formula  symmetry  case  method  remark  density of electronic states g(E) within roughly 0.4 eV on either side of the Fermi level [states/eV per atom]
orthorhombic Mo3TaS8  Imm2  uniaxially strained by +1% along [001]  PBE+D3(BJ)  doubtful  0.228